DFT results

compound & symmetry & system & theory & remark & result \\
\hline
α-quartz silica & No. 154 & substitutional Al impurity at the Si site, M_tot = 2 μ_B at q = +1, M_tot = 1 μ_B at q = 0 & HISS & - & configuration coordinate displacement ΔQ for the +1/0 transition 2.22 amu^½ Å; largest single-atom relaxation between charge states +1 and 0 0.19 Å \\
bare GaN (101̄0) substrate & - & C atom (in CH3; bonded to 3 H, and to N of the surface) of reacted InMe3 (split into CH3In (on Ga and N), CH3 (on N) and CH3 (on Ga)), adsorbed at an areal density of 1.01/nm² & HSE06 ΔSCF on r²SCAN+rVV10 geometries & not checked against measurements; other products may be lower & C 1s core-electron binding energy shift (ΔCEBE) from C attached to 3 H and one In in gaseous Me3In 1.34 eV \\
the gas-phase dissociative electron attachment e⁻ + SiH2(iBu) → SiH2 + iBu⁻ & - & - & r²SCAN-D4//ωB97X-D3(BJ) & not checked against measurements & thermodynamic energy threshold E_thr at 0 K 2.86 eV \\
(0001) surface of β-Si₃N₄ covered by 6.0 NH₂ and 6.0 NH per nm² & - & reaction N-H* + Si(nPr)(OMe)3 → N-Si(nPr)(OMe)2* + MeOH (first ligand exchange), A = 1.50 nm² per surface cell & r²SCAN+rVV10 & - & length of the newly formed Si-N bond in the product 1.70 Å \\
InGaZnO₄ (IGZO) & No. 10 & interstitial F atom, no cation disorder, net spin moment per supercell 1 μB in charge state 0 and 0 μB in charge state -1 & HISS & one vibration describes it poorly; from an extrapolated curve; such barriers missed their lab check, and real ones can be far lower & Marcus barrier for electron capture in charge state 0 0.09 eV; classical activation energy for hole capture at charge -1, from the CC diagram 0.00 eV; Marcus barrier for hole capture in charge state -1 0.02 eV \\
gas-phase reaction Zn(C2H5)(hfac) → ZnH(hfac) + C2H4 & - & hfac: hexafluoroacetylacetonate & transition-state theory on ωB97M-V//PBE0-D3(BJ) with Lindemann falloff & this method missed its lab check on main-group rates & log10 k(T, p) in s⁻¹ for T = 300 °C, p = 100 Pa, bath gas N₂ -5.7 \\
α-PbO₂-like TiO₂ with 1 Ti → Mg and 1 O vacancy per 16-formula-unit cell & - & energetically preferred among sampled configurations, mechanically free, P1 structure & r²SCAN+rVV10 & not checked against measurements; the α-PbO2-type cell's phonons weren't tested & smallest unit-cell parameter 4.538 Å; length of the intermediate cell axis 4.911 Å; largest unit cell length 5.498 Å; formula unit volume Vfu 30.64 Å^3; largest displacement magnitude u_max from ideal positions 0.31 Å \\
AsEt3 adsorbed on bare Cu(111) & - & coverage 0.67 per nm², intact & vdW-DF2 & - & shortest As(adsorbate)-Cu(surface) bond length 2.55 Å \\
isolated Cl⁰–Nb⁰ atom pair & - & lowest state found, E(AB) − E(A) − E(B) & scalar-relativistic MP2 & not checked against measurements & interaction energy ΔE_int at 0.35 Å 3490.0 eV; interaction energy ΔE_int at 0.4 Å 2478.9 eV; interaction energy ΔE_int at 0.45 Å 1761.1 eV; interaction energy ΔE_int at 0.5 Å 1285.6 eV; interaction energy ΔE_int at 0.6 Å 743.2 eV; interaction energy ΔE_int at 0.7 Å 460.8 eV \\
an N vacancy with added F near the interface of SiO2 on the polar faces of GaN & - & 1.3 Å into the GaN from interface 1, the Ga face, (0001), of GaN against SiO2 & HSE & one site in one model; the defect moves or rebonds away from this site; includes a wider rearrangement of the stack; its rebonding leaves an atom further out short of a bond; its depth differs with its charge; not checked against measurements & final-minus-initial energy of the passivation reaction, exchanging atoms with molecular F₂, at EF = Ev + Eg/2 of GaN -3.27 eV; passivation reaction energy (negative if exothermic) from HF, releasing 1/2 H2 (Fermi level at mid-gap of GaN) -0.37 eV \\
cubic zinc-blende Al₀.₈₃Sc₀.₁₇N with 16.7% of the cations substituted by Y & - & σ = 0, single SQS configuration, Al₃₂Sc₈Y₈N₄₈ & HSE06 on r²SCAN+rVV10 geometries & not checked against measurements & valence band offset relative to the wurtzite phase (anion-aligned) -0.06 eV; LUMO level relative to the wurtzite phase's LUMO, aligned at the anions -0.50 eV \\
YRuSi & Pnma & r2SCAN structure, axes b < a < c & GGA-PBEsol & - & (ρ₀λ)_a, constant mean free path 29.3 ×10⁻¹⁶ Ω m²; ρ₀λ product along b (constant mean free path approximation) 11.9 ×10⁻¹⁶ Ω m²; ρ₀λ product along c (constant mean free path approximation) 16.6 ×10⁻¹⁶ Ω m²; ρλ product (constant mean free path, from the direction-averaged conductivity) 16.8 ×10⁻¹⁶ Ω m² \\
gas-phase dissociation Te(NHMe)2⁺ → Te(NHMe) + NHMe⁺ (rearranged) & - & - & ωB97M-V//ωB97X-D3(BJ) & not checked against measurements & ΔE_diss(0 K) 0.52 eV \\
uncovered (111) face of rhodium & - & surface Rh atom (bonded to 9 Rh, and to O of the adsorbate; 0.1 Å above the adsorbate-free surface's top heavy atom) beside intact adsorbed MeOH, adsorbed at an areal density of 1.01/nm² & r²SCAN on r²SCAN+rVV10 geometries & - & net Bader charge of the rhodium atom in the ground state 0.11 e; Bader atomic charge q(Rh) in the core-hole final state, hole charge counted -0.02 e \\
w-aluminum nitride & - & complex of a substitutional B impurity at the Al site and an interstitial H atom, charge -1, Cs symmetry, local vibrational mode: the highest of 5, mainly a stretch of B-H & RPBE at r²SCAN's lattice & - & vibrational frequency in the harmonic approximation 2354 cm^-1 \\
L12 TaRh₃ & No. 221 & monocrystalline with (001) top facet, current flow in the plane of that facet and normal to [100], zero surface specularity & r²SCAN + a Boltzmann size-effect model & not checked against measurements; its bulk resistivity comes from a calculation that missed its lab check & film resistivity ρ at t = 5 nm, T = 295 K 18.0 μΩ-cm; film resistivity ρ at t = 10 nm, T = 295 K 13.3 μΩ-cm; film resistivity ρ at t = 20 nm, T = 295 K 10.7 μΩ-cm \\
C (carbon) & No. 227 & Cl at a substitutional site, charge +2, spin 1/2, about C3v symmetry, nucleus: C with 4 C at 1.52 to 1.54 Å, 3.67 Å from the atom with the most spin, mean of 3 alike & r²SCAN on HSE06 geometries & - & net unpaired spin inside the atomic Voronoi polyhedron 0.010 electrons \\
In-Ga-Zn oxide (amorphous, 2:1:1 metal atomic ratio) & - & O atom (bonded to 2 In and 2 Zn; 3.94 Å from the defect) at an O vacancy holding two H (charge +2; as one H on metal and a hydroxyl; the missing O was bonded to 3 In; nearest metals In at 1.9 Å, In at 2.1 Å, In at 2.3 Å, In at 3.1 Å and Ga at 3.3 Å) & r²SCAN & such values missed their lab check; a learned potential made the glass & oxygen-17 quadrupolar coupling C_Q -2.01 MHz; electric-field-gradient (EFG) asymmetry η 0.43 \\
scission of PtF₅* into PtF₄* and F* on the (011) face of PtSi terminated by Si (axes b < a < c) & - & - & harmonic transition-state theory on RPBE//rev-vdW-DF2 & the path may rise further; only an estimate, as no saddle converged; further bonds break past the saddle & log10 of the rate constant of the forward reaction in s⁻¹ at 200 °C 12.2; log10 of the rate constant of the forward reaction in s⁻¹ at 300 °C 12.3; log10 of the rate constant of the forward reaction in s⁻¹ at 400 °C 12.3; log10(k_rev/s⁻¹) at 300 °C, per site at unit coverages -13.7 \\
Al(CF₃)⁺ + CF₃⁻ channel in the electron-impact ion-pair dissociation of gas-phase Al(CF₃)₂ & - & - & CCSD(T)//ωB97X-D3(BJ) & not checked against measurements & thermodynamic energy threshold E_thr at 0 K 8.60 eV \\
gas-phase electron-impact dissociative ionization e + H₂Se → SeH⁺ + H + 2e & - & - & B2GP-PLYP-D3(BJ)//ωB97X-D3(BJ) & not checked against measurements & thermodynamic energy threshold E_thr at 0 K 12.92 eV \\
H-terminated Si(111) (one H per top Si atom) with 6.9 H per nm² additionally adsorbed & - & reaction H(g) → H(surface), surface area of 1.15 nm² per cell & r²SCAN+rVV10 & this method missed its lab check on metals; a rebuilt layer, which a real surface needn't reach & average ΔE of reaction over the coverage range from zero to the present coverage -2.21 eV \\
Σ57 (871)[1̄11] symmetric tilt boundary of a bcc tungsten bicrystal & - & - & r²SCAN & not checked against measurements & work of separation (W_sep) 5.31 J m⁻² \\
Si-terminated Mo₃Si(110) with an adlayer of PF₃ & - & in-plane cell area 1.35 nm² & r²SCAN+rVV10//rev-vdW-DF2 & not checked against measurements & average chemisorption or physisorption energy per adsorbate at 0.7 per nm², negative if bound -1.68 eV; average chemisorption or physisorption energy per adsorbate at 1.5 per nm², negative if bound -1.68 eV; average chemisorption or physisorption energy per adsorbate at 2.2 per nm², negative if bound -1.68 eV; average chemisorption or physisorption energy per adsorbate at 3.0 per nm², negative if bound -1.66 eV; average chemisorption or physisorption energy per adsorbate at 3.7 per nm², negative if bound -1.62 eV; average chemisorption or physisorption energy per adsorbate at 4.4 per nm², negative if bound -1.57 eV \\